When Ti4Ni3PtSi4 (space group P-43m) is calculated with TASK, the m_e* is 0.89 mₑ. When YSbO4 (space group P2/c) is calculated with PW91, the m_e* is 0.42 mₑ. When CdAgAsO4 (space group Cmcm) is calculated with RPBE (remark: doubtful: the gap is so narrow that the bands may be inverted), the m_e* is 0.26 mₑ. When ordered TiSn0.5Si1.5O6 (space group P1) is calculated with DFT (PBEsol), the m_e* is 1.29 mₑ. We ran RPBE on SrPbTi2O6 (space group Fm-3m) and found that its m_e* is 0.67 mₑ. When 1T-SnSe2 (space group P-3m1) is calculated with PBEsol+D3(BJ), the m_e* is 0.30 mₑ. In experiments on SnSe2 (P-3m1), the electron mass is 0.4 m_e (single crystal, effective mass, n-type, uncertainty 0.2). We ran r2SCAN+rVV10 on In4TeSSe2 (space group Cm) and found that its m_e* is 0.10 mₑ. When a two-dimensional (2D) nanosheet of CaCdI4 (space group P2/m) (layer count 2) is calculated with PBE+D3, the m_e* is 0.43 mₑ. We ran r2SCAN meta-GGA on In3GaAl2As6 (space group Pm) and found that its m_e* is 0.06 mₑ. When ordered BiSbSe0.5Te2.5 (space group Pm) is calculated with r2SCAN+D3(BJ), the m_e* is 0.11 mₑ. When ordered Sn0.5Si0.25Ge0.25O2 (space group Pmmm) is calculated with r2SCAN meta-GGA, the m_e* is 0.25 mₑ. We ran r2SCAN meta-GGA on SrMgSnZrO6 (space group I-4) and found that its m_e* is 0.39 mₑ.